Computed values

strontium nitrate (Sr(NO3)2) (Pa-3, #205), conduction-band electrons; r2SCAN + SOC (remark: The electrons are so heavy that they may hop rather than move in bands, which the calculation assumes); maximum S²σ/τ at room temperature 6.1 ×10¹⁰ W/(m K² s); maximum S²σ/τ at 600 K 4.8 ×10¹⁰ W/(m K² s); maximum S²σ/τ at 900 K 4.3 ×10¹⁰ W/(m K² s)
BaGa2Se2S2 (Cccm); r2SCAN+rVV10; shortest Ga–S bond length 2.30 Å; shortest Ga–Se bond length 2.39 Å; shortest Ba–Se bond length 3.31 Å
monoclinic WO3 (P21/c), at 300 K; r²SCAN; lattice component of thermal conductivity (κl) 7.1 W/(m K); lattice contribution to thermal conductivity in the isotopically pure limit 7.1 W/(m K); lattice thermal conductivity including grain-boundary scattering (100 nm grains) 5.9 W/(m K); phonon thermal diffusivity 3.1 mm²/s; volumetric heat capacity at constant volume 2.25 MJ/(m³ K); heat-capacity-weighted anharmonic linewidth-to-frequency ratio in percent 1.8
Zr3AlC2 MAX phase (P63/mmc, #194), at 300 K; r²SCAN (remark: metallic, and in good metals electrons carry most of the heat; the lattice part leaves out scattering by electrons, so may be too high); Wiedemann–Franz estimate of κe at room temperature 23 W/(m K); lattice component of thermal conductivity (κl) 8.8 W/(m K); lattice contribution to thermal conductivity in the isotopically pure limit 9.3 W/(m K); lattice thermal conductivity including grain-boundary scattering (100 nm grains) 5.2 W/(m K); phonon thermal diffusivity 4.2 mm²/s; volumetric heat capacity at constant volume 2.09 MJ/(m³ K); heat-capacity-weighted anharmonic linewidth-to-frequency ratio in percent 3.7